When BiNpBr₆ (space group C2/m, monoclinic) is calculated with r2SCAN+rVV10, the in-plane mh* is 1.2 m0, the effective hole mass for density of states calculations is 4.7 m0, the VB effective density of states at 300 K is 2.6e+20 cm⁻³, the valence-band separation Ev1 − Ev2 within the VBM spin channel is 0.01 eV and the separation of the valence-band edges of the two spin channels is 1.66 eV.
We ran r2SCAN+U+rVV10 on CaMn₅Cl₁₂ (space group C2/m, monoclinic) and found that its in-plane mh* is 3.2 m0, its effective hole mass for density of states calculations is 6.4 m0, its VB effective density of states at 300 K is 4.1e+20 cm⁻³, its valence-band separation Ev1 − Ev2 within the VBM spin channel is 0.00 eV and its separation of the valence-band edges of the two spin channels is 0.02 eV.
When MnPtCl₆ (space group C2, monoclinic) is calculated with r2SCAN+U+rVV10, the in-plane mh* is 4.5 m0, the effective hole mass for density of states calculations is 3.8 m0, the VB effective density of states at 300 K is 1.8e+20 cm⁻³, the valence-band separation Ev1 − Ev2 within the VBM spin channel is 0.10 eV and the separation of the valence-band edges of the two spin channels is 0.57 eV.
When Ti₂BrCl₃ (space group Pmn2₁, orthorhombic) is calculated with r2SCAN+U+rVV10, the in-plane mh* is 6.6 m0, the effective hole mass for density of states calculations is 11 m0, the VB effective density of states at 300 K is 8.6e+20 cm⁻³, the valence-band separation Ev1 − Ev2 within the VBM spin channel is 0.00 eV and the separation of the valence-band edges of the two spin channels is 0.06 eV.
When C₁₀H₁₈Cu₃N₄O₁₆P₄ (space group P-1, triclinic) is calculated with r2SCAN+rVV10, the in-plane mh* is 7.1 m0, the effective hole mass for density of states calculations is 5.5 m0, the VB effective density of states at 300 K is 3.2e+20 cm⁻³, the valence-band separation Ev1 − Ev2 within the VBM spin channel is 0.01 eV and the separation of the valence-band edges of the two spin channels is 0.09 eV.
We ran r2SCAN+U+rVV10 on Ge₂VI₆ (space group C2/m, monoclinic) and found that its in-plane mh* is 1.3 m0, its effective hole mass for density of states calculations is 1.2 m0, its VB effective density of states at 300 K is 3.4e+19 cm⁻³, its valence-band separation Ev1 − Ev2 within the VBM spin channel is 0.35 eV and its separation of the valence-band edges of the two spin channels is 0.44 eV.
We ran r2SCAN+rVV10 on UBr3Cl (space group C2/m) and found that its in-plane mh* is 11 m0, its effective hole mass for density of states calculations is 11 m0, its VB effective density of states at 300 K is 9.2e+20 cm⁻³, its valence-band separation Ev1 − Ev2 within the VBM spin channel is 0.01 eV and its separation of the valence-band edges of the two spin channels is 1.05 eV.
When UBr₂Cl (space group Cmcm, orthorhombic) is calculated with r2SCAN+rVV10, the in-plane mh* is 1.4 m0, the effective hole mass for density of states calculations is 5.0 m0, the VB effective density of states at 300 K is 2.8e+20 cm⁻³, the valence-band separation Ev1 − Ev2 within the VBM spin channel is 0.00 eV and the separation of the valence-band edges of the two spin channels is 2.74 eV.
We ran r2SCAN+U+rVV10 on PbVBr₄ (space group C2/m, monoclinic) and found that its in-plane mh* is 2.5 m0, its effective hole mass for density of states calculations is 3.5 m0, its VB effective density of states at 300 K is 1.7e+20 cm⁻³, its valence-band separation Ev1 − Ev2 within the VBM spin channel is 0.31 eV and its separation of the valence-band edges of the two spin channels is 0.92 eV.
We ran r2SCAN+rVV10 on Zn₂InF₈ (space group P-1, triclinic) and found that its in-plane mh* is 4.3 m0, its effective hole mass for density of states calculations is 6.5 m0, its VB effective density of states at 300 K is 4.2e+20 cm⁻³, its valence-band separation Ev1 − Ev2 within the VBM spin channel is 0.20 eV and its separation of the valence-band edges of the two spin channels is 0.34 eV.
When VSeBr (space group C2/m) is calculated with r2SCAN+rVV10, the in-plane mh* is 3.8 m0, the effective hole mass for density of states calculations is 3.2 m0, the VB effective density of states at 300 K is 1.5e+20 cm⁻³, the valence-band separation Ev1 − Ev2 within the VBM spin channel is 0.38 eV and the separation of the valence-band edges of the two spin channels is 0.95 eV.
When RbCrH₂F₆ (space group C2/c, monoclinic) is calculated with r2SCAN+U+rVV10, the in-plane mh* is 12 m0, the effective hole mass for density of states calculations is 9.5 m0, the VB effective density of states at 300 K is 7.4e+20 cm⁻³, the valence-band separation Ev1 − Ev2 within the VBM spin channel is 0.01 eV and the separation of the valence-band edges of the two spin channels is 2.16 eV.
When Mg₅MnCl₁₂ (space group C2/m, monoclinic) is calculated with r2SCAN+U+rVV10, the in-plane mh* is 12 m0, the effective hole mass for density of states calculations is 14 m0, the VB effective density of states at 300 K is 1.3e+21 cm⁻³, the valence-band separation Ev1 − Ev2 within the VBM spin channel is 0.00 eV and the separation of the valence-band edges of the two spin channels is 0.78 eV.
We ran r2SCAN+U+rVV10 on ScCrO₂Cl₂ (space group Pmm2, orthorhombic) and found that its in-plane mh* is 0.91 m0, its effective hole mass for density of states calculations is 2.2 m0, its VB effective density of states at 300 K is 8e+19 cm⁻³, its valence-band separation Ev1 − Ev2 within the VBM spin channel is 0.72 eV and its separation of the valence-band edges of the two spin channels is 1.16 eV.
We ran r2SCAN+rVV10 on NaPaI₄ (space group C2/m, monoclinic) and found that its in-plane mh* is 3.4 m0, its effective hole mass for density of states calculations is 7.1 m0, its VB effective density of states at 300 K is 4.8e+20 cm⁻³, its valence-band separation Ev1 − Ev2 within the VBM spin channel is 0.04 eV and its separation of the valence-band edges of the two spin channels is 2.34 eV.
We ran r2SCAN+U+rVV10 on FeH₁₀C₈O₁₂ (space group P-1, triclinic) and found that its in-plane mh* is 16 m0, its effective hole mass for density of states calculations is 13 m0, its VB effective density of states at 300 K is 1.1e+21 cm⁻³, its valence-band separation Ev1 − Ev2 within the VBM spin channel is 0.79 eV and its separation of the valence-band edges of the two spin channels is 0.78 eV.